Computed values

Mg6ZnVO8 (P4/mmm) by r2SCAN+U → bulk modulus K 172 GPa
Ca4In2O (I4_1/amd) by DFT (r2SCAN) → bulk modulus K 49 GPa
Au5Sn (R32) by DFT (r2SCAN) → bulk modulus K 130 GPa
Y2Mg17 (R-3m) by DFT (r2SCAN) → bulk modulus K 41 GPa
NiPt2Sn4 (R-3m) by DFT (r2SCAN) → bulk modulus K 119 GPa
ScNb2N3 (R-3m) by DFT (r2SCAN) → bulk modulus K 297 GPa
Sc3P2S (P6_3/mmc) by DFT (r2SCAN) → bulk modulus K 102 GPa
Cu3Mo2O9 (P-1) by r2SCAN+U → bulk modulus K 40 GPa
A15 Mo3Pt (Pm-3n) by DFT (r2SCAN) → bulk modulus K 282 GPa
Li2TiS3 (R-3) by DFT (r2SCAN) → bulk modulus K 56 GPa
Li2PdH3 (Cmcm) by DFT (r2SCAN) → bulk modulus K 63 GPa
Mo4BS8Cl3 (P-6) by r2SCAN+rVV10 → bulk modulus K 34 GPa